- HfTiAl4 in F-43m, No. 216, point defect Pb_Al, 1-in-32 replacement: r2SCAN+SOC (remark: doubtful) energy of substitution 2.55 eV
- Cu3Nb2O8 in P-1, No. 2, point defect Ce_Nb, 1-in-4 replacement: PET-OMat-S (machine-learned potential) (remark: not the ground state) energy of substitution -0.76 eV
- cubic perovskite BaMoO3, point defect Cr_Mo, 1-in-8 replacement: DFT-LDA (remark: doubtful: it includes the strain energy of another functional's geometry) energy of substitution 0.70 eV
- HfNi2Si2 in I4/mmm, No. 139, point defect Zn_Si, 1-in-10 replacement: PET-MAD-S 1.6 (machine-learned potential) energy of substitution 1.37 eV
- Sr3Hf2O7 in Ccce, P substituting for O (site 2 of 3), 1 in 14: DFT (r2SCAN) (remark: doubtful) energy of substitution 6.30 eV
- Mg3Ga2SnO8 in Cm, No. 8, point defect Al_Mg (site 1 of 3), 1-in-6 replacement: r2SCAN+D3(BJ) energy of substitution -0.04 eV
- Bi2Te3-type In2Te3, point defect Sb_Te (6-fold site), 1-in-21 replacement: r2SCAN+D3(BJ) energy of substitution 0.98 eV
- Li2NbOsO6 in R-3, No. 148, point defect Ta_Os, 1-in-4 replacement: DFT (r2SCAN) (remark: not the ground state; doubtful) energy of substitution -7.34 eV